First-principles data

Calculations on the reaction 2 NH2* → NH3* + NH* on Mo/N-terminated β-Mo2N(001) with rev-vdW-DF2 (remark: not checked against measurements; the program warned about an electronic state) yield a reaction energy with each species adsorbed separately of -0.03 eV.